Computed values

compound & space group & system & theory & remark & result & measured \\
\hline
Ag$_3$Pd & I4/mmm, no. 139 & - & r²SCAN+rVV10 & - & near-Fermi-level density of states (DOS, window half-width ≈ 0.2 eV) 0.262 states/eV per atom; average Fermi velocity 11.17 10⁵ m/s & - \\
Co$_6$In$_2$CN & Fm-3m, no. 225 & - & r²SCAN+rVV10 & - & near-Fermi-level density of states (DOS, window half-width ≈ 0.4 eV) 0.426 states/eV per atom; electron spin polarization in an energy window around E$_F$ -31.04 %; max. atomic spin moment m$_s$ 1.189 μ_B & - \\
YAlF$_6$ & Fm-3m, no. 225 & -1.5% biaxial strain in the (001) plane & LDA & - & volume 14.7 Å³/atom & - \\
PbSnSSe & R3m, no. 160 & - & CHGNet 0.3.0 (machine-learned potential) & doubtful: the cells may differ in a second way, such as a distortion that only some of them made, so their differences needn't come from the stated change; without LO-TO splitting & ω$_{max}$(Γ) 158 cm-1 & - \\
WMo$_2$Se$_2$Te$_4$ & P-6m2, no. 187 & -1.5% biaxial strain in the (0001) plane & rVV10 & without LO-TO splitting & ω$_{max}$(Γ) 279 cm-1 & - \\
AgNS$_3$ & R3m, no. 160 & - & r2SCAN & - & D$_{calc}$ 3.626 g/cc; average nearest-neighbor distance 1.895 Å; Ag–neighbour distance averaged over the 16 closest atoms 3.432 Å & - \\
Ga$_2$BAlN$_3$P & Pm, no. 6 & - & PBEsol+D3(BJ) & - & computed smallest direct gap 0.932 eV & - \\
rock-salt magnesium selenide & Fm-3m, no. 225 & -3% biaxial strain in the (001) plane, other dimensions held & QSGW & - & computed VBM–CBM gap 3.55 eV & unstrained MgSe (zinc blende, F-43m): band gap 4.05 eV (300 K) \\